Computed values

Within DFT (LDA), ordered Ca$_{2}$AsCl$_{0.5}$I$_{0.5}$ (space group R$\bar{3}$m) is found to have an elastic Debye temperature of 285.1 K.